h-boron nitride, (V_{B} + H_{i}) complex, at the measured lattice, charge 0, spin 1, about C2v symmetry, nucleus: N with 2 B at 1.40 Å, with the most spin, mean of 2 alike
functional: HSE06
principal ¹⁴N hyperfine value (smallest in size): 9.60 MHz
principal ¹⁴N hyperfine value (middle in size): 11.3 MHz
principal ¹⁴N hyperfine value (largest in size): 70.7 MHz
core-polarization part of the isotropic ¹⁴N hyperfine coupling: -20.0 MHz

beta-silicon nitride, (Mg_{Si} + O_{N}) complex, charge +1, spin 1, on the N site with 3 Si at a mean 1.74 Å, about C1 symmetry, nucleus: N with 3 Si at 1.74 to 1.77 Å, 2.84 Å from the atom with the most spin
functional: HSE06
principal ¹⁴N hyperfine value (smallest in size): 0.66 MHz
principal ¹⁴N hyperfine value (middle in size): 0.71 MHz
principal ¹⁴N hyperfine value (largest in size): 9.04 MHz
core-polarization part of the isotropic ¹⁴N hyperfine coupling: -2.70 MHz

wurtzite GaN [P63mc], F on N's site, charge +1, spin 1/2, about Cs symmetry, nucleus: N with 4 Ga at 1.94 to 1.95 Å, 1.95 Å from the atom with the most spin, mean of 2 alike
functional: HSE06
remark: this charge is never the stable one
principal ¹⁴N hyperfine value (smallest in size): 21.2 MHz
principal ¹⁴N hyperfine value (middle in size): 21.3 MHz
principal ¹⁴N hyperfine value (largest in size): 29.1 MHz
core-polarization part of the isotropic ¹⁴N hyperfine coupling: -2.17 MHz

sinoite (disilicon dinitride oxide), Sn_{Si}, charge -1, spin 1/2, about C1 symmetry, nucleus: N with 2 Si at 1.68 to 1.69 Å and 1 Sn at 2.05 Å, 2.05 Å from the atom with the most spin
functional: HSE06
remark: this charge is never the stable one
principal ¹⁴N hyperfine value (smallest in size): 18.1 MHz
principal ¹⁴N hyperfine value (middle in size): 18.2 MHz
principal ¹⁴N hyperfine value (largest in size): 25.4 MHz
core-polarization part of the isotropic ¹⁴N hyperfine coupling: -1.94 MHz

wurtzite AlN [P63mc], Ge on N's site, charge 0, spin 1/2, about C1 symmetry, nucleus: N with 4 Al at 1.88 to 1.91 Å, 3.14 Å from the atom with the most spin, mean of 2 alike
functional: HSE06
principal ¹⁴N hyperfine value (smallest in size): 9.45 MHz
principal ¹⁴N hyperfine value (middle in size): 9.50 MHz
principal ¹⁴N hyperfine value (largest in size): 20.5 MHz
core-polarization part of the isotropic ¹⁴N hyperfine coupling: -3.50 MHz